Relaxed structures from a DFT study of Nb on Hf's site near the interface of amorphous HfO2 on amorphous SiO2

They can include metastable forms and reference structures, such as a clean host or a free molecule. Learned potentials proposed many of the starting structures, and made any amorphous part.

A periodic cell (Hf39NbO150Si35, charge -2, net moment 3 μB), relaxed in r2SCAN:
225
Lattice="11 0 0 0 11 0 0 0 24.3671" pbc="T T T"
O 7.014 3.749 0.033
O 5.467 10.297 0.032
Hf 8.018 7.382 0.14
Si 8.006 2.464 0.197
O 0.7 8.971 0.512
O 1.134 3.422 0.553
O 7.093 1.358 1.001
Hf 4.24 7.645 1.047
O 9.306 2.901 1.089
Hf 10.608 4.73 1.226
O 6.183 8.013 1.252
O 1.864 0.418 1.392
O 8.686 5.851 1.494
O 8.909 8.664 1.461
Hf 7.281 10.095 1.465
Hf 0.004 10.625 1.467
O 4.185 1.134 1.724
Hf 2.437 2.345 1.948
O 9.069 0.151 1.963
O 0.63 5.998 2.356
O 3.086 8.919 2.407
O 3.393 6.548 2.537
O 4.283 3.454 2.605
Hf 5.755 1.998 2.738
O 5.811 10.825 2.821
O 0.139 1.413 2.923
O 7.397 3.13 3.006
O 0.196 9.172 3.001
Hf 9.219 1.914 3.071
Hf 3.688 10.66 3.095
Hf 7.916 5.063 3.236
O 1.522 3.576 3.334
O 9.815 4.204 3.261
Hf 1.669 7.716 3.406
Hf 9.347 8.353 3.421
O 7.537 9.248 3.39
O 6 5.601 3.67
O 2.667 1.223 3.825
Hf 4.042 5.121 3.768
O 8.116 0.664 4.318
Hf 0.391 5.033 4.367
O 8.311 6.751 4.392
O 10.838 7.097 4.452
O 5.462 1.541 4.692
O 2.194 5.972 4.708
Hf 6.483 10.221 4.797
Hf 1.137 2.007 4.865
O 4.425 10.032 4.88
O 9.971 2.356 5.121
O 2.141 8.696 5.12
O 9.417 9.133 5.328
O 3.925 3.859 5.39
O 0.281 0.216 5.481
O 7.607 4.472 5.479
O 6.098 8.273 5.472
O 4.479 6.323 5.606
Hf 6.539 6.333 5.684
O 1.27 3.845 5.817
Hf 9.216 0.308 5.985
O 10.165 5.282 6.089
Hf 4.035 8.391 6.147
Hf 9.789 7.296 6.238
Hf 4.447 2.138 6.331
O 2.439 1.592 6.534
Hf 9.041 3.591 6.523
Hf 2.747 5.104 6.641
O 7.295 10.615 6.627
Hf 0.962 9.869 6.752
O 8.394 1.776 7.118
O 8.015 6.808 7.111
O 0.415 7.935 7.233
O 2.824 9.671 7.401
O 4.889 0.46 7.485
O 3.167 6.962 7.527
O 5.923 2.8 7.606
O 9.917 10.215 7.598
O 5.074 8.682 7.9
O 0.019 2.947 8.026
O 3.408 3.592 7.965
O 1.257 5.455 8.075
O 5.798 5.694 8.112
Hf 6.798 0.893 8.176
O 0.998 0.225 8.388
Hf 1.794 2.055 8.432
O 8.798 4.161 8.472
Hf 1.671 7.372 8.848
Hf 7.772 5.937 8.954
Hf 4.02 10.288 8.967
Hf 5.103 3.929 9.226
Hf 10.833 4.541 9.219
O 9.754 6.387 9.34
Hf 4.891 7.305 9.328
O 3.329 1.205 9.51
Hf 10.259 10.617 9.529
O 8.448 0.998 9.588
O 6.114 10.373 9.564
O 3.193 8.448 9.712
O 0.438 8.854 9.711
O 6.93 7.497 9.841
O 3.776 5.733 9.947
O 5.963 2.107 10.052
O 6.885 4.515 10.186
O 1.413 3.503 10.275
Hf 8.004 2.786 10.499
O 1.07 6.23 10.551
O 9.072 9.197 10.581
O 0.036 0.908 10.794
O 9.846 3.609 10.876
Hf 10.385 7.589 10.94
Hf 7.088 9.301 10.941
O 4.018 3.582 11.022
O 5.154 8.279 11.311
O 3.914 10.535 11.277
Hf 4.24 1.615 11.373
Hf 2.585 4.992 11.43
Hf 0.3 2.522 11.804
O 9 6.576 12.045
Si 4.202 9.251 12.206
O 7.324 10.793 12.183
O 2.405 1.831 12.326
O 7.91 2.322 12.383
O 0.328 7.966 12.614
O 5.461 1.53 12.917
Si 7.021 1.124 13.029
O 0.991 4.268 12.953
O 3.459 5.841 13.016
O 7.28 8.193 13.036
O 2.949 8.628 13.024
Si 8.408 7.062 13.436
O 5.195 9.718 13.439
O 0.3 1.775 13.683
Si 1.848 1.373 13.802
O 2.023 10.809 14.017
Si 0.066 7.621 14.151
Si 6.154 8.654 14.166
O 9.611 4.14 14.297
O 7.713 5.902 14.321
Si 0.215 4.542 14.381
Si 4.309 6.017 14.363
O 5.34 7.288 14.409
O 9.472 7.828 14.407
Si 2.351 9.299 14.385
O 7.471 0.882 14.573
O 5.087 4.606 14.616
O 0.415 6.123 14.603
O 2.748 2.159 14.878
O 1.03 8.602 14.992
Si 8.418 4.755 15.225
O 7.011 9.37 15.347
O 3.447 9.279 15.576
O 3.46 6.269 15.746
O 7.226 3.804 15.82
O 0.699 3.868 15.771
Si 7.636 10.843 15.773
Si 5.602 3.911 15.989
O 4.915 2.463 16.271
O 9.171 10.883 16.332
Si 3.364 2.007 16.358
O 9.201 5.404 16.484
O 0.267 1.455 16.838
O 3.079 0.515 16.881
Si 3.36 9.948 17.041
O 6.776 0.32 17.053
Si 0.867 2.965 17.089
O 5.065 4.833 17.234
Si 4.203 6.22 17.193
O 2.47 2.927 17.355
O 5.315 7.377 17.416
Si 9.993 0.677 17.492
O 4.74 9.863 17.798
Si 8.948 5.749 18.035
O 2.334 9.097 17.951
O 7.614 6.584 18.168
Si 6.156 10.412 18.22
O 9.135 1.842 18.262
O 3.105 6.516 18.344
O 0.137 3.511 18.439
O 7.03 9.077 18.51
O 10.176 6.605 18.615
Si 6.444 7.566 18.565
O 10.434 10.644 18.66
O 8.701 4.379 18.846
Si 2.613 7.919 19.041
Si 9.686 3.135 19.089
O 5.974 0.286 19.542
O 1.253 7.621 19.783
O 5.917 7.186 20.048
Si 10.71 7.286 19.977
O 3.679 8.461 20.14
Si 9.931 10.285 20.171
O 9.951 8.679 20.315
O 8.418 10.784 20.39
Si 7.041 0.552 20.709
O 9.706 2.909 20.703
O 7.247 2.139 20.768
Si 4.749 7.67 21.076
O 10.854 0.062 21.244
O 10.552 6.246 21.201
Si 8.369 2.905 21.64
O 3.949 6.419 21.7
O 7.779 4.367 21.965
O 6.428 0.054 22.093
O 5.42 8.63 22.193
O 1.147 1.998 22.548
O 5.152 4.319 22.64
Si 0.525 0.477 22.661
O 2.514 4.363 22.732
O 1.121 7.613 22.729
Si 10.748 6.699 22.761
O 1.763 10.354 22.832
Si 3.864 5.291 22.873
Si 6.176 9.791 23.047
O 8.549 2.115 23.054
Si 6.657 4.688 23.11
O 9.463 7.526 23.201
Si 1.952 3.047 23.509
O 6.766 6.223 23.482
Si 1.645 8.863 23.617
O 10.821 5.442 23.774
O 7.565 9.316 23.75
O 10.619 0.34 23.959
O 3.214 8.743 24.045
O 3.154 2.262 24.238
Nb 3.48 0.074 24.34
O 3.947 6.028 24.298

A periodic cell (Hf39NbO150Si35, charge -3), relaxed in r2SCAN:
225
Lattice="11 0 0 0 11 0 0 0 24.3671" pbc="T T T"
O 7.027 3.632 0.023
O 5.266 10.051 0.035
Si 8.002 2.33 0.175
Hf 8.069 7.296 0.181
Nb 3.329 10.777 0.214
O 1.22 3.26 0.54
O 0.77 8.668 0.483
O 7.056 1.196 0.905
Hf 4.351 7.601 0.87
O 9.326 2.753 1.037
Hf 10.608 4.607 1.143
O 1.615 0.327 1.228
O 6.294 7.933 1.24
Hf 10.871 10.334 1.268
O 8.751 5.724 1.383
O 9.048 8.672 1.389
Hf 7.294 10.032 1.483
O 4.032 0.914 1.849
O 3.312 9.168 1.859
O 9.102 0.103 1.978
Hf 2.305 2.136 2.048
O 0.658 5.908 2.199
O 3.477 6.649 2.428
O 4.264 3.364 2.499
Hf 5.695 1.92 2.687
O 0.231 1.588 2.936
O 7.409 3.019 2.898
O 5.822 10.749 2.891
O 0.275 9.196 2.966
Hf 9.274 1.889 3.076
O 9.867 4.099 3.215
Hf 7.964 4.962 3.197
Hf 1.686 7.606 3.162
O 7.575 9.153 3.309
O 1.736 3.586 3.376
Hf 9.435 8.394 3.448
Hf 3.69 10.433 3.424
O 6.008 5.517 3.547
Hf 4.04 5.061 3.656
O 2.556 1.001 3.89
O 8.157 0.618 4.321
Hf 0.476 5.043 4.254
O 8.387 6.708 4.331
O 10.963 7.128 4.361
O 2.758 8.755 4.472
O 5.44 1.676 4.644
O 2.299 6.006 4.603
Hf 6.651 10.149 4.814
Hf 1.103 2.046 4.905
O 9.953 2.276 5.175
O 4.65 10.197 5.169
O 3.938 3.892 5.338
O 7.637 4.402 5.388
O 6.17 8.24 5.421
O 9.284 9.167 5.364
Hf 6.62 6.277 5.539
O 0.292 0.188 5.624
O 4.564 6.321 5.554
O 1.32 3.843 5.84
Hf 9.199 0.347 6.037
O 10.177 5.244 5.981
Hf 9.837 7.264 6.122
Hf 4.145 8.365 6.08
Hf 4.47 2.196 6.305
Hf 9.07 3.618 6.513
Hf 2.732 5.176 6.532
O 2.459 1.616 6.571
O 7.28 10.664 6.681
O 8.036 6.729 7.044
O 0.44 8.062 7.123
Hf 0.832 10.097 7.142
O 8.372 1.829 7.161
O 2.774 9.708 7.324
O 3.149 7.032 7.436
O 4.888 0.555 7.526
O 5.918 2.878 7.608
O 9.826 10.353 7.749
O 5.077 8.745 7.886
O 0.005 3.022 8.031
O 3.416 3.69 7.958
O 1.226 5.521 8.042
Hf 6.782 0.962 8.2
O 5.763 5.749 8.18
Hf 1.845 2.247 8.396
O 8.801 4.238 8.453
O 0.931 0.426 8.661
Hf 1.653 7.426 8.757
Hf 7.758 5.996 8.916
Hf 3.995 10.335 8.9
Hf 5.089 4.001 9.219
Hf 10.806 4.624 9.213
O 9.728 6.46 9.349
Hf 4.887 7.365 9.312
O 3.315 1.277 9.487
O 0.395 8.923 9.633
O 6.089 10.429 9.586
O 8.425 1.074 9.657
O 3.167 8.495 9.659
Hf 10.133 10.757 9.702
O 6.927 7.577 9.819
O 3.745 5.807 9.94
O 5.946 2.175 10.069
O 6.889 4.579 10.199
O 1.384 3.559 10.283
O 1.05 6.291 10.51
Hf 7.965 2.867 10.564
O 9.046 9.256 10.661
O 9.821 3.675 10.891
Hf 10.391 7.649 10.911
O 3.982 3.643 11.02
Hf 7.042 9.345 10.954
O 10.838 0.884 11.128
Hf 4.195 1.666 11.337
O 5.115 8.317 11.308
O 3.876 10.581 11.257
Hf 2.564 5.07 11.402
Hf 0.278 2.608 11.837
O 8.986 6.627 12.007
Si 4.159 9.301 12.186
O 7.287 10.842 12.211
O 2.364 1.862 12.325
O 7.818 2.396 12.443
O 0.327 7.932 12.616
O 5.38 1.552 12.914
Si 6.94 1.167 13.048
O 0.987 4.347 12.966
O 3.441 5.902 13.002
O 7.238 8.209 13.029
O 2.895 8.695 13.002
Si 8.382 7.082 13.398
O 5.155 9.736 13.434
Si 1.82 1.421 13.81
O 0.302 1.923 13.754
O 1.911 10.849 14.025
Si 0.032 7.617 14.152
Si 6.115 8.672 14.157
O 9.597 4.14 14.266
O 7.691 5.9 14.263
Si 0.198 4.551 14.396
Si 4.278 6.038 14.355
O 5.314 7.305 14.431
O 9.436 7.842 14.386
Si 2.283 9.341 14.365
O 7.342 0.925 14.609
O 5.039 4.614 14.6
O 0.363 6.133 14.662
O 2.768 2.152 14.885
O 0.983 8.618 14.986
Si 8.386 4.749 15.169
O 6.971 9.39 15.34
O 3.389 9.315 15.549
O 3.416 6.271 15.733
O 7.189 3.807 15.771
O 0.67 3.872 15.793
Si 7.602 10.858 15.764
Si 5.569 3.91 15.963
O 9.17 10.919 16.215
O 4.911 2.454 16.278
Si 3.358 2.001 16.371
O 9.159 5.376 16.443
O 3.067 0.519 16.918
O 0.27 1.427 16.855
Si 3.349 9.946 17.029
O 6.846 0.279 17.13
Si 0.852 2.949 17.095
O 5.025 4.822 17.213
Si 4.147 6.2 17.182
Si 9.951 0.662 17.435
O 2.456 2.927 17.357
O 5.25 7.359 17.428
O 4.764 9.851 17.713
Si 8.907 5.715 17.99
O 2.356 9.086 17.964
O 7.559 6.532 18.11
O 9.1 1.836 18.196
Si 6.155 10.36 18.245
O 3.037 6.473 18.328
O 0.115 3.485 18.444
O 10.138 6.582 18.539
Si 6.396 7.496 18.567
O 6.986 9.006 18.566
O 10.272 10.57 18.586
O 8.676 4.356 18.824
Si 2.575 7.88 19.038
Si 9.651 3.103 19.06
O 5.916 0.207 19.577
O 1.179 7.63 19.73
Si 10.646 7.24 19.923
O 5.869 7.046 20.026
Si 9.839 10.211 20.119
O 3.649 8.354 20.161
O 9.838 8.605 20.256
O 8.352 10.733 20.466
O 9.652 2.815 20.658
Si 6.956 0.481 20.773
O 7.169 2.07 20.811
O 10.484 6.16 21.107
Si 4.715 7.525 21.077
O 10.876 10.951 21.104
Si 8.345 2.821 21.633
O 3.922 6.254 21.672
O 7.821 4.301 21.978
O 6.281 10.975 22.135
O 5.455 8.48 22.16
Si 0.445 0.31 22.582
O 1.008 1.853 22.556
O 5.215 4.213 22.606
O 1.061 7.517 22.583
O 2.605 4.089 22.735
Si 10.714 6.573 22.682
O 1.7 10.238 22.823
Si 3.883 5.117 22.857
O 8.543 2.003 23.021
Si 6.695 4.61 23.126
Si 6.112 9.666 23.061
O 9.442 7.408 23.157
Si 1.972 2.788 23.496
O 6.786 6.141 23.521
Si 1.655 8.699 23.519
O 10.857 5.297 23.658
O 3.249 8.531 23.749
O 10.428 0.018 23.77
O 7.519 9.294 23.766
O 3.114 1.809 24.09
O 3.966 5.882 24.26

A periodic cell (Hf39NbO150Si35, charge -2, net moment 1 μB), relaxed in r2SCAN:
225
Lattice="11 0 0 0 11 0 0 0 24.3671" pbc="T T T"
O 7.024 3.695 0.03
O 5.34 10.073 0.046
Hf 8.057 7.328 0.143
Si 7.966 2.368 0.172
Nb 3.307 10.746 0.213
O 1.164 3.316 0.548
O 0.822 8.721 0.589
O 6.988 1.26 0.899
Hf 4.363 7.635 0.882
O 1.577 0.385 1.15
O 9.284 2.792 1.057
Hf 10.582 4.606 1.146
O 6.301 7.921 1.242
O 9.044 8.694 1.38
Hf 10.832 10.434 1.355
O 8.707 5.802 1.476
Hf 7.242 10.047 1.45
O 8.991 0.14 1.931
O 3.995 0.862 1.86
O 3.357 9.208 1.9
Hf 2.272 2.119 1.998
O 0.646 5.885 2.244
O 3.469 6.683 2.436
O 4.183 3.376 2.501
Hf 5.649 1.935 2.675
O 0.131 1.361 2.912
O 5.829 10.766 2.912
O 7.361 3.02 2.952
O 0.201 9.174 2.981
Hf 9.22 1.865 3.079
Hf 1.655 7.669 3.127
O 9.819 4.115 3.209
Hf 7.905 4.971 3.224
O 7.545 9.123 3.276
O 1.508 3.46 3.359
Hf 9.353 8.293 3.378
Hf 3.713 10.444 3.466
O 5.988 5.495 3.65
Hf 4.014 5.084 3.656
O 2.531 0.997 3.872
O 8.164 0.582 4.327
Hf 0.404 5.005 4.285
O 8.379 6.669 4.314
O 10.94 7.124 4.36
O 2.205 5.976 4.544
O 2.718 8.75 4.45
O 5.352 1.68 4.61
Hf 6.661 10.071 4.824
Hf 1.111 1.963 4.936
O 9.995 2.3 5.14
O 4.67 10.152 5.187
O 3.858 3.868 5.294
O 9.272 9.108 5.278
O 7.677 4.425 5.436
O 6.137 8.138 5.393
O 4.471 6.259 5.569
O 0.293 0.147 5.67
Hf 6.533 6.205 5.717
O 1.258 3.867 5.779
Hf 9.205 0.318 6.037
O 10.197 5.308 5.991
Hf 4.086 8.34 6.09
Hf 9.832 7.306 6.165
Hf 4.448 2.188 6.319
O 2.413 1.63 6.585
Hf 9.134 3.605 6.555
Hf 2.736 5.136 6.559
O 7.298 10.64 6.654
O 8.066 6.817 7.041
O 8.386 1.829 7.104
O 0.433 8.041 7.12
Hf 0.837 10.079 7.229
O 2.769 9.678 7.318
O 3.099 7.008 7.401
O 4.892 0.572 7.491
O 5.908 2.918 7.565
O 9.786 10.306 7.742
O 5.095 8.706 7.806
O 3.411 3.679 7.922
O 0.01 3.041 7.986
O 1.237 5.483 8.019
O 5.851 5.758 8.009
Hf 6.771 0.996 8.164
Hf 1.845 2.205 8.478
O 8.805 4.241 8.461
O 0.851 0.46 8.687
Hf 1.644 7.397 8.774
Hf 7.778 6.022 8.907
Hf 4.126 10.226 8.926
Hf 5.104 4.021 9.209
Hf 10.821 4.612 9.226
O 9.773 6.473 9.277
Hf 4.902 7.411 9.348
O 3.316 1.225 9.496
O 6.238 10.513 9.504
O 8.463 1.169 9.614
O 0.387 8.926 9.581
O 3.132 8.439 9.654
Hf 10.051 10.787 9.713
O 6.946 7.57 9.819
O 3.794 5.764 9.903
O 5.955 2.207 10.028
O 6.868 4.627 10.168
O 1.39 3.511 10.259
O 1.054 6.251 10.493
Hf 7.958 2.902 10.568
O 9.014 9.257 10.649
O 9.836 3.673 10.89
Hf 10.374 7.673 10.884
Hf 6.974 9.333 10.929
O 3.981 3.616 10.997
O 10.813 0.853 11.156
O 4.022 10.522 11.248
Hf 4.198 1.635 11.331
Hf 2.6 5.059 11.403
O 5.117 8.193 11.428
Hf 0.279 2.58 11.85
O 8.981 6.617 11.948
Si 4.202 9.258 12.238
O 7.275 10.846 12.163
O 2.371 1.812 12.315
O 7.823 2.395 12.431
O 0.332 7.928 12.573
O 5.392 1.555 12.901
O 1.028 4.319 12.946
Si 6.949 1.153 13.032
O 3.475 5.896 12.988
O 7.269 8.207 13.03
O 2.895 8.712 13.018
Si 8.394 7.056 13.358
O 5.182 9.723 13.485
Si 1.843 1.419 13.823
O 0.323 1.925 13.764
Si 0.055 7.6 14.115
O 1.924 10.854 14.072
O 7.71 5.861 14.209
Si 6.16 8.652 14.176
O 9.636 4.136 14.257
O 9.458 7.789 14.35
Si 0.239 4.54 14.384
Si 4.31 6.028 14.35
O 5.355 7.285 14.444
Si 2.287 9.341 14.389
O 7.376 0.892 14.582
O 5.062 4.599 14.591
O 0.423 6.123 14.614
O 2.797 2.172 14.874
O 0.973 8.614 14.964
Si 8.412 4.744 15.151
O 7.022 9.364 15.357
O 3.385 9.289 15.575
O 3.441 6.265 15.724
O 7.219 3.802 15.762
O 0.701 3.88 15.792
Si 7.627 10.848 15.763
Si 5.598 3.908 15.958
O 9.186 10.922 16.242
O 4.938 2.454 16.277
Si 3.384 2.007 16.364
O 9.169 5.402 16.421
O 3.085 0.523 16.899
O 0.289 1.44 16.854
Si 3.35 9.95 17.042
O 6.835 0.284 17.103
Si 0.879 2.957 17.096
O 5.056 4.828 17.204
Si 4.175 6.205 17.173
Si 9.978 0.673 17.449
O 2.484 2.93 17.354
O 5.28 7.362 17.427
O 4.759 9.848 17.74
Si 8.932 5.729 17.975
O 2.344 9.104 17.98
O 7.593 6.551 18.129
O 9.124 1.842 18.215
Si 6.161 10.37 18.232
O 3.062 6.49 18.316
O 0.144 3.492 18.449
O 10.171 6.589 18.527
Si 6.42 7.511 18.567
O 7.003 9.024 18.56
O 10.325 10.597 18.61
O 8.707 4.369 18.809
Si 2.591 7.888 19.035
Si 9.678 3.118 19.062
O 5.942 0.226 19.562
O 1.215 7.608 19.764
Si 10.671 7.245 19.912
O 5.891 7.074 20.035
Si 9.874 10.225 20.132
O 3.664 8.378 20.154
O 9.879 8.616 20.257
O 8.383 10.745 20.465
O 9.67 2.848 20.669
Si 6.985 0.495 20.751
O 7.191 2.084 20.798
O 10.489 6.168 21.107
Si 4.726 7.552 21.069
O 10.89 10.955 21.153
Si 8.351 2.845 21.626
O 3.92 6.291 21.676
O 7.806 4.32 21.965
O 6.313 10.992 22.118
O 5.436 8.504 22.18
Si 0.438 0.317 22.636
O 1.042 1.846 22.615
O 5.194 4.241 22.615
Si 10.677 6.577 22.676
O 1.056 7.477 22.667
O 2.571 4.151 22.756
Si 3.871 5.16 22.859
O 1.692 10.23 22.892
O 8.533 2.041 23.032
Si 6.132 9.694 23.045
Si 6.682 4.638 23.107
O 9.44 7.461 23.134
Si 1.976 2.837 23.527
O 6.789 6.172 23.492
Si 1.619 8.683 23.571
O 10.737 5.307 23.682
O 7.538 9.29 23.748
O 10.412 0.011 23.814
O 3.225 8.587 23.805
O 3.132 1.946 24.211
O 3.966 5.933 24.262

A periodic cell (Hf39NbO150Si35, charge -1), relaxed in r2SCAN:
225
Lattice="11 0 0 0 11 0 0 0 24.3671" pbc="T T T"
O 7.014 3.681 0.012
Si 8.055 2.437 0.176
Hf 7.8 7.353 0.273
O 0.645 8.943 0.533
O 1.104 3.484 0.574
O 7.147 1.286 0.938
O 9.321 2.911 1.092
Hf 4.087 7.595 1.073
Hf 10.539 4.799 1.208
O 6 7.771 1.349
O 2.015 0.204 1.415
O 8.858 8.672 1.493
Hf 0.052 10.586 1.539
O 4.217 1.173 1.578
O 8.6 5.88 1.562
Hf 7.461 10.219 1.622
O 9.174 0.194 2.03
Hf 2.402 2.321 1.986
O 0.582 5.98 2.382
O 3.296 6.454 2.538
O 2.995 8.828 2.455
O 4.247 3.417 2.603
Hf 5.742 2.003 2.744
O 0.272 1.459 2.801
O 5.843 10.857 2.777
Hf 3.713 10.603 2.918
O 7.414 3.075 2.974
O 0.16 9.13 3.03
Hf 9.306 1.986 3.111
O 9.809 4.192 3.248
Hf 7.871 5.024 3.317
O 1.61 3.576 3.388
Hf 1.633 7.656 3.468
Hf 9.327 8.282 3.461
O 7.56 9.275 3.469
O 5.964 5.521 3.715
O 2.73 1.177 3.758
Hf 3.995 5.079 3.791
O 8.159 0.704 4.298
Hf 0.38 4.974 4.41
O 8.267 6.731 4.426
O 10.802 7.036 4.482
O 5.486 1.519 4.694
O 2.161 5.944 4.752
O 4.396 9.965 4.766
Hf 6.426 10.24 4.825
Hf 1.234 1.977 4.897
O 10.069 2.383 5.087
O 2.099 8.653 5.171
O 9.458 9.09 5.34
O 0.304 0.198 5.441
O 3.93 3.828 5.403
O 7.642 4.439 5.481
O 6.087 8.261 5.49
O 4.449 6.316 5.602
Hf 6.513 6.322 5.738
O 1.296 3.809 5.854
Hf 9.235 0.252 5.96
O 10.182 5.251 6.134
Hf 4.019 8.386 6.142
Hf 9.801 7.266 6.292
Hf 4.483 2.125 6.359
O 2.477 1.559 6.533
Hf 9.072 3.551 6.557
O 7.31 10.593 6.604
Hf 2.763 5.087 6.676
Hf 0.978 9.838 6.732
O 8.442 1.726 7.093
O 8.014 6.799 7.126
O 0.43 7.911 7.254
O 2.838 9.675 7.394
O 4.925 0.428 7.46
O 3.18 6.954 7.542
O 5.968 2.776 7.612
O 9.93 10.186 7.583
O 5.08 8.669 7.892
O 0.015 2.936 8.015
O 3.437 3.555 7.964
O 1.282 5.434 8.093
O 5.821 5.677 8.073
Hf 6.829 0.875 8.183
O 1 0.22 8.351
Hf 1.796 2.037 8.455
O 8.791 4.13 8.482
Hf 1.684 7.36 8.865
Hf 7.784 5.924 8.966
Hf 4.041 10.269 8.967
Hf 5.12 3.91 9.239
Hf 10.839 4.523 9.219
O 9.772 6.376 9.305
Hf 4.898 7.289 9.319
O 3.348 1.181 9.497
Hf 10.277 10.608 9.512
O 8.467 1 9.581
O 6.135 10.362 9.556
O 3.206 8.441 9.71
O 0.456 8.855 9.702
O 6.934 7.48 9.834
O 3.8 5.703 9.926
O 5.98 2.089 10.051
O 1.427 3.481 10.25
O 6.887 4.509 10.194
Hf 8.013 2.776 10.512
O 9.073 9.186 10.545
O 1.081 6.229 10.566
O 0.082 0.911 10.743
O 9.86 3.598 10.875
Hf 10.392 7.594 10.926
Hf 7.097 9.281 10.943
O 4.032 3.555 11.013
O 5.16 8.259 11.297
O 3.933 10.514 11.275
Hf 4.26 1.588 11.381
Hf 2.602 4.968 11.422
Hf 0.317 2.504 11.798
O 9.023 6.561 12.022
Si 4.211 9.224 12.204
O 7.346 10.771 12.181
O 2.423 1.817 12.314
O 7.932 2.298 12.39
O 0.289 8.076 12.59
O 5.486 1.504 12.918
O 1.033 4.251 12.916
Si 7.046 1.096 13.038
O 3.502 5.82 12.976
O 7.28 8.156 13.012
O 2.957 8.596 13.018
Si 8.416 7.033 13.414
O 5.208 9.684 13.437
O 0.318 1.753 13.664
Si 1.867 1.352 13.792
O 2.051 10.789 13.986
Si 0.048 7.662 14.116
Si 6.172 8.621 14.162
O 9.66 4.109 14.266
Si 0.251 4.564 14.336
O 7.737 5.853 14.28
Si 4.337 5.977 14.335
O 5.363 7.253 14.412
O 9.455 7.82 14.396
Si 2.354 9.279 14.372
O 0.422 6.151 14.483
O 7.505 0.846 14.578
O 5.111 4.562 14.582
O 2.766 2.135 14.867
O 1.019 8.611 14.983
Si 8.449 4.71 15.187
O 7.045 9.333 15.334
O 3.439 9.252 15.572
O 0.788 3.968 15.739
O 3.451 6.21 15.696
O 7.252 3.767 15.787
Si 7.679 10.8 15.776
Si 5.624 3.865 15.956
O 4.937 2.416 16.251
O 9.22 10.844 16.333
Si 3.378 1.973 16.35
O 9.243 5.365 16.439
O 0.294 1.547 16.674
O 3.05 0.488 16.881
Si 0.912 3.024 17.033
Si 3.331 9.915 17.038
O 6.806 0.258 17.054
Si 4.177 6.157 17.148
O 5.077 4.794 17.194
O 2.506 2.931 17.333
Si 10.089 0.727 17.393
O 5.25 7.348 17.39
O 4.716 9.847 17.787
O 2.316 9.031 17.939
Si 8.937 5.739 17.973
O 7.572 6.533 18.026
O 9.187 1.887 18.121
Si 6.147 10.351 18.198
O 3.063 6.425 18.293
O 0.167 3.532 18.398
Si 6.414 7.494 18.504
O 6.995 9.003 18.5
O 10.129 6.625 18.581
O 10.746 10.803 18.572
O 8.705 4.385 18.811
Si 9.701 3.144 19.013
Si 2.587 7.825 19
O 5.98 0.21 19.543
O 1.249 7.493 19.782
Si 10.672 7.314 19.933
O 8.587 10.96 19.865
O 5.918 7.065 19.989
Si 10.074 10.377 19.994
O 3.675 8.361 20.088
O 10.023 8.781 20.146
Si 7.217 0.436 20.536
O 9.657 2.869 20.625
O 7.21 1.999 20.869
Si 4.741 7.546 20.999
O 10.338 6.391 21.217
O 10.795 0.051 21.284
Si 8.356 2.858 21.61
O 3.929 6.303 21.619
O 7.104 10.514 21.828
O 7.699 4.296 21.916
O 5.398 8.49 22.148
O 0.959 2.067 22.555
Si 0.415 0.529 22.697
O 2.465 4.305 22.706
O 5.092 4.251 22.709
O 0.919 7.77 22.665
Si 3.806 5.244 22.844
Si 10.516 6.868 22.772
Si 6.138 9.756 22.828
O 1.732 10.476 22.94
O 8.64 2.127 23.042
Si 6.62 4.618 23.099
O 9.219 7.664 23.259
O 5.012 10.819 23.315
Si 1.831 3.055 23.508
O 6.744 6.151 23.477
Si 1.552 8.907 23.611
O 10.685 5.609 23.791
O 10.592 0.334 24.042
O 3.13 8.842 24.046
O 7.074 9.381 24.092
O 2.982 2.136 24.202
O 3.791 6.052 24.225
Nb 3.441 0.088 24.285
